{"compound": "amorphous SiO2 surface with an OH density of 4.1 nm⁻²", "system": "tricarbonyl(trimethylenemethane)ruthenium adsorbed on a full inhibitor layer of butyl(dimethylamino)dimethylsilane (bound by SiMe2(nBu)(NMe2) + H* → SiC6H15* + C2H7N; 2.1 per nm²), less one molecule per cell,, 1.45 nm² supercell", "method": "transition-state theory on r2SCAN+rVV10", "remark": "not checked against measurements; one patch of a glass that a learned potential made; the slab has a lower form; with estimated vibrations", "Arrhenius activation energy for molecular desorption (250 °C) [eV]": 0.57, "log10 of the prefactor of molecular desorption in s⁻¹ at 250 °C": 17.6, "log10 of the first-order rate constant for molecular desorption in s⁻¹ at 150 °C": 10.8, "log10 of the first-order rate constant for molecular desorption in s⁻¹ at 250 °C": 12.1, "log10 of the first-order rate constant for molecular desorption in s⁻¹ at 350 °C": 13.0}
{"compound": "perovskite-structured SrHfO3", "system": "(001)-oriented film under +2% biaxial strain, Pnma phase", "method": "DFT (PBEsol)", "remark": "not checked against measurements", "elastic strain energy relative to the stress-free state [meV per formula unit]": 53.3, "mean of the two in-plane principal stresses (tension taken as positive) [GPa]": 6.4}
{"compound": "a-InGaZnO4 at a low density of 5.53 g/cm³", "system": "Ga atom (bonded to 5 O at 1.83 to 1.98 Å), defect-free quenched configuration #5", "method": "HSE06 on r2SCAN geometries", "remark": "such values missed their lab check; a learned potential made the glass", "⁷¹Ga quadrupolar coupling constant C_Q [MHz]": -7.2}
{"compound": "an isolated pair of neutral Fe and In atoms", "system": "lowest electronic state found", "method": "scalar-relativistic r2SCAN", "HOMO eigenvalue at an interatomic distance of 0.3 Å [eV]": -6.18, "HOMO eigenvalue at an interatomic distance of 0.35 Å [eV]": -2.53, "HOMO eigenvalue at an interatomic distance of 0.4 Å [eV]": -5.24, "HOMO eigenvalue at an interatomic distance of 0.45 Å [eV]": -5.77, "HOMO eigenvalue at an interatomic distance of 0.5 Å [eV]": -5.65, "HOMO eigenvalue at an interatomic distance of 0.6 Å [eV]": -4.99}
{"compound": "H interstitial in amorphous In-W-O (In:W = 14:1)", "system": "sample #1 (156 atoms), Fermi level at the CBM, relative to ½H2", "method": "DFT (r2SCAN)", "remark": "a learned potential made the glass; not checked against measurements; includes a lasting rearrangement of the glass", "formation energy E_f at the most favorable site for OH with two neighboring trapped electrons at charge -1 [eV]": 0.56}
{"compound": "Al(CH3)ClI adsorbed on the Al-terminated θ-CuAl2(001) surface", "method": "r2SCAN+rVV10//rev-vdW-DF2", "remark": "the same calculation in rev-vdW-DF2 missed its lab check on binding energies", "adsorption Gibbs free energy ΔG_ads(T, p) at T = 200 °C and p = 10 Pa, harmonic approximation [eV]": -0.43, "adsorption Gibbs free energy ΔG_ads(T, p) at T = 300 °C and p = 10 Pa, harmonic approximation [eV]": -0.16, "adsorption Gibbs free energy ΔG_ads(T, p) at T = 400 °C and p = 10 Pa, harmonic approximation [eV]": 0.11}
{"compound": "gas-phase reaction Si(CH3)3(OC(CF3)(CHC(CF3)(O))) → Si(CH3)2(OC(CF3)(CHC(CF3)(O))) + CH3", "method": "optB88-vdW//PBE0-D3(BJ)", "298 K enthalpy of reaction [kJ mol⁻¹]": 144.8}
{"compound": "reactant complex of the gas-phase reaction HfCp2Cl2 + SiH(OSiH3)3 → HfHCp2Cl + SiCl(OSiH3)3", "system": "singlet; second reactant: a molecular model of a hydride; surface modeled: silica", "method": "ωB97M-V//ωB97X-D3(BJ)", "remark": "not checked against measurements", "enthalpy minus the summed enthalpies of the isolated reactants, all at 298 K [kJ mol⁻¹]": -29.8}
{"compound": "P42/nmc-phase Hf0.5Zr0.5O2 with 3.12% Ge cation substitution and uncompensated vacancies on 1.56% of the O sites", "system": "fully relaxed Zr16Hf15GeO63 supercell, one special quasi-random structure", "method": "hybrid DFT (HSE06)", "remark": "not checked against measurements; the tetragonal cell is distorted, and is tetragonal only on average", "shortest axis of the pseudocubic unit cell [Å]": 5.074, "intermediate pseudocubic lattice parameter [Å]": 5.083, "long-axis lattice parameter of the pseudocubic cell [Å]": 5.198}
{"compound": "first saddle point along the Si–O bond-breaking path for Si(OSiH3)F2-OSiH3 (SiO2 cluster model) + H2O in the aqueous phase", "system": "3 further explicit waters, in pure water, associative path; at this point: Si-O forms", "method": "B3LYP-D4/C-PCM", "Si–O distance to the leaving group [Å]": 1.621, "magnitude of the imaginary wavenumber [cm-1]": 166, "interatomic distance r(Si-O) for the developing bond [Å]": 2.319, "∠(incoming group···central atom–leaving group) [deg]": 81}
{"compound": "clean RuAl(110) slab", "system": "C atom (bonded to 2 H, C and Zn, and to Ru of the surface; one of 2 alike) of intact adsorbed ZnEt2, surface coverage 1.00 nm⁻²", "method": "r2SCAN ΔSCF on r2SCAN+rVV10 geometries", "remark": "not checked against measurements; at best metastable, as a reacted form is lower", "core-level C 1s binding-energy shift (relative to C bonded to 2 H, C and Zn in gaseous ZnEt2, after adding the adsorbate-free surface's work function) [eV]": -1.09, "initial-state part of the C 1s shift (relative to C bonded to 2 H, C and Zn in gaseous ZnEt2, after adding the adsorbate-free surface's work function) [eV]": 1.63, "final-state (screening) part of the C 1s shift (relative to C bonded to 2 H, C and Zn in gaseous ZnEt2, after adding the adsorbate-free surface's work function) [eV]": -2.72}
{"compound": "complex of one oxygen vacancy and 2 hydrogen atoms near the a-Al2O3/a-SiO2 interface", "system": "2.1 Å from interface 1 on the amorphous Al2O3 side", "method": "hybrid DFT (HSE06)", "remark": "one site in one model; a metastable level; this method missed its lab check", "(+2/+1) charge transition level above the VBM of amorphous Al2O3 [eV]": 4.56, "(+1/0) charge transition level above the VBM of amorphous Al2O3 [eV]": 1.73}